{"compound": "Hf5V2O13", "space_group": "C2/m, monoclinic", "method": "DFT (PBE)", "magnetic moment per atom [μB per atom]": 0.0}
{"compound": "Ni5SnSi3P", "space_group": "Cmc21, orthorhombic", "method": "DFT (r2SCAN)", "E_form [eV per atom]": -0.4}
{"compound": "CuZn", "space_group": "Cmmm, orthorhombic", "method": "DFT (r2SCAN)", "magnetic moment per atom [μB per atom]": 0.0}
{"compound": "PrNi4Cd", "space_group": "F-43m, cubic", "method": "DFT (r2SCAN)", "density ρ [g/cm3]": 9.13, "E_hull (compound itself excluded from the hull) [meV per atom]": 14, "Fermi-level density of states [per eV per atom]": 0.47}
{"compound": "CsAuSe", "space_group": "Cmcm, orthorhombic", "method": "DFT (r2SCAN)", "E_form [eV per atom]": -0.9}
{"compound": "LiAu2As", "space_group": "C2, monoclinic", "method": "DFT (PBE)", "V/N [Å³/atom]": 20}
{"compound": "SmHS2", "space_group": "P21/m, monoclinic", "method": "hybrid DFT (HSE06)", "remark": "4f levels left out", "calculated band gap [eV]": 3.0}
{"compound": "Mn2FeO6", "space_group": "P3, trigonal", "method": "r²SCAN+U", "V/N [Å³/atom]": 9}
{"compound": "LiLaAl", "space_group": "Imma, orthorhombic", "method": "DFT (r2SCAN)", "E_form [eV per atom]": -0.3}
{"compound": "Ba2NiF6", "space_group": "I4/mmm, tetragonal", "method": "r²SCAN+U", "magnetic moment per atom [μB per atom]": 0.0}
{"compound": "MgBe5N4", "space_group": "R3m, rhombohedral", "method": "HSEsol", "calculated band gap [eV]": 3.5}
{"compound": "Ag2ZnZr2F14", "space_group": "C2/m", "method": "DFT (r2SCAN)", "E_form [eV per atom]": -2.9}
{"compound": "Na2NiPdF6", "space_group": "R3", "method": "r²SCAN+U", "V/N [Å³/atom]": 13}
{"compound": "Hf4Al3", "space_group": "P6/mmm, hexagonal", "method": "DFT (PBE)", "V/N [Å³/atom]": 19}
{"compound": "MgVS2", "space_group": "R-3m, rhombohedral", "method": "DFT (r2SCAN)", "density ρ [g/cm3]": 3.43, "E_hull (compound itself excluded from the hull) [meV per atom]": 61, "atomisation energy per atom [eV per atom]": 4.51}
{"compound": "WBI2Cl4", "space_group": "Pmm2, orthorhombic", "method": "r²SCAN+D4", "largest site-resolved magnetic moment [μB]": 1.32, "net magnetization [T]": 0.00, "energy change from FM to the most stable non-FM ordering [meV per magnetic atom]": -78}
{"compound": "ZnMn2O4", "space_group": "I41/amd", "experiment": "density = 5.252 g/cm³ (hetaerolite, X-ray density)", "method": "DFT (PBE)", "density ρ [g/cm3]": 5.12, "E_hull (compound itself excluded from the hull) [meV per atom]": -16, "atomisation energy per atom [eV per atom]": 4.67}
{"compound": "LiCrSe2", "space_group": "R-3m, rhombohedral", "method": "DFT (PBE)", "E_form [eV per atom]": -0.8}
{"compound": "TmSI", "space_group": "Pmmn", "method": "DFT (PBE)", "V/N [Å³/atom]": 38}
{"compound": "AgLaSe2", "space_group": "P21/c, monoclinic", "method": "DFT (r2SCAN)", "magnetic moment per atom [μB per atom]": 0.0}
{"compound": "BaP2N4", "space_group": "Ima2, orthorhombic", "method": "DFT (PBE)", "modulus of rigidity (G) [GPa]": 56.6, "E [GPa]": 147}
{"compound": "ZnSc2S4", "space_group": "Fd-3m, cubic", "method": "HSE06+D3", "magnetic moment per atom [μB per atom]": 0.0}
{"compound": "CsLiCd3O4", "space_group": "Cm, monoclinic", "method": "DFT (r2SCAN)", "V/N [Å³/atom]": 16}
{"compound": "V3SiN", "space_group": "Cmcm, orthorhombic", "method": "DFT (r2SCAN)", "compression modulus [GPa]": 237}